DFT results

According to DFT-r2SCAN, Zr3PtS [Cmcm] has a nearest neighbours (Zr–S) of 2.50 Å and a nearest neighbours (Zr–Pt) of 2.74 Å.
At the r2SCAN+rVV10 level, NaAg2OsCl8 [P2/m] shows a nearest neighbours (Os–Cl) of 2.32 Å, a nearest neighbours (Ag–Cl) of 2.53 Å and a nearest neighbours (Na–Cl) of 2.69 Å.
According to DFT-r2SCAN, Sc3Hf3FeAs2 [P-62m] has a nearest neighbours (Hf–Fe) of 2.59 Å, a nearest neighbours (Hf–As) of 2.85 Å and a nearest neighbours (Sc–As) of 2.92 Å.
At the DFT-r2SCAN level, CeMgPN [R-3m] shows a nearest neighbours (Ce–N) of 2.21 Å and a nearest neighbours (Mg–P) of 2.48 Å.
According to DFT-r2SCAN, La3Fe2Si4 [C2/m] has a nearest neighbours (Fe–Si) of 2.35 Å and a nearest neighbours (La–Si) of 3.08 Å.
At the DFT-r2SCAN level, PuMgRuRh [F-43m] shows a nearest neighbours (Mg–Ru) of 2.82 Å, a nearest neighbours (Pu–Rh) of 2.82 Å and a nearest neighbours (Pu–Ru) of 2.82 Å.
According to DFT-r2SCAN, NaGdOSe [I-4m2] has a nearest neighbours (Gd–O) of 2.29 Å and a nearest neighbours (Na–Se) of 2.96 Å.
At the DFT-r2SCAN level, LaFeAl5 [P4/mmm] shows a nearest neighbours (Fe–Al) of 2.52 Å and a nearest neighbours (La–Al) of 3.06 Å.